Q: What does r2SCAN give for Ca2Sb2O7 in Imma, #74?
A: The formation energy from the elements is -2.4 eV atom⁻¹.

Q: What does HSE06 give for IrSn2 in Fm-3m, #225 (remark: doubtful: it includes the strain energy of another functional's geometry)?
A: The formation energy from the elements is -0.4 eV atom⁻¹.

Q: What does r2SCAN give for Mg4Sn3 in Immm, #71?
A: The formation energy from the elements is -0.1 eV atom⁻¹.

Q: What does SG4 give for Sc5PtAu4 in P4/mmm, #123 (remark: doubtful: it includes the strain energy of another functional's geometry)?
A: The formation energy from the elements is -0.9 eV atom⁻¹.

Q: What does PET-OMAD-S (machine-learned potential) give for Ge9C in Cm, #8?
A: The formation energy from the elements is 0.2 eV atom⁻¹.

Q: What does MACE-MPA-0 (machine-learned potential) give for Fe2Ir in C2/m?
A: The formation energy from the elements is 0.0 eV atom⁻¹.

Task: estimate the r2SCAN result for B19 WIr.
Answer: formation energy from the elements -0.3 eV atom⁻¹

Task: estimate the LDA result for Ta3NbS8 in R-3m, #166 (remark: doubtful: it includes the strain energy of another functional's geometry).
Answer: formation energy from the elements -1.3 eV atom⁻¹

Q: What does PET-MAD-S 1.6 (machine-learned potential) give for Hf2Zr2GaSi in C2, #5?
A: The formation energy from the elements is -0.7 eV atom⁻¹.

Q: What does optB86b-vdW give for MnNi3Te2Se2 in Cmm2, #35 (remark: doubtful: it includes the strain energy of another functional's geometry)?
A: The formation energy from the elements is -0.2 eV atom⁻¹.

Q: What does r2SCAN+rVV10 give for Sc3Co2Pd in P4/mmm, #123?
A: The formation energy from the elements is -0.6 eV atom⁻¹.

Task: estimate the r2SCAN result for Au9Cu2Ag in Cmmm, #65.
Answer: formation energy from the elements 0.0 eV atom⁻¹

Task: estimate the vdW-DF-cx result for PdAu4Ag4 in I4/mmm, #139 (remark: doubtful: it includes the strain energy of another functional's geometry).
Answer: formation energy from the elements -0.1 eV atom⁻¹

Task: estimate the PET-OMat-S (machine-learned potential) result for SrCa7Ni4 in P1, #1.
Answer: formation energy from the elements -0.1 eV atom⁻¹

Task: estimate the r2SCAN+D3(BJ) result for TaSn3S2Se6 in P2/m.
Answer: formation energy from the elements -0.6 eV atom⁻¹

Task: estimate the optPBE-vdW result for Cu3Al4 in R-3m, #166 (remark: doubtful: it includes the strain energy of another functional's geometry).
Answer: formation energy from the elements -0.1 eV atom⁻¹

Q: What does PET-OMat-S (machine-learned potential) give for PbSn2SSe2 in I4/mmm, #139?
A: The formation energy from the elements is -0.5 eV atom⁻¹.

Q: What does MACE-MPA-0 (machine-learned potential) give for LaAuZn2 in Cmcm, #63?
A: The formation energy from the elements is -0.6 eV atom⁻¹.

Task: estimate the r2SCAN result for Sn2Se3 in R-3c, #167 (remark: doubtful: it includes the strain energy of another functional's geometry).
Answer: formation energy from the elements -0.3 eV atom⁻¹

Task: estimate the MS0 result for InGeS3 in P-31m, #162 (remark: doubtful: it includes the strain energy of another functional's geometry).
Answer: formation energy from the elements -0.5 eV atom⁻¹

Q: What does r2SCAN give for VCr3Rh20 in Fmm2, #42?
A: The formation energy from the elements is -0.1 eV atom⁻¹.

Task: estimate the r2SCAN result for Y2CN2O2 in P-3m1.
Answer: formation energy from the elements -2.4 eV atom⁻¹

Task: estimate the LDA result for SrCa4O5 in C2/m, #12 (remark: doubtful: it includes the strain energy of another functional's geometry).
Answer: formation energy from the elements -3.4 eV atom⁻¹

Q: What does HSE06 give for Sr2ScTiO6 in Fm-3m?
A: The formation energy from the elements is -3.0 eV atom⁻¹.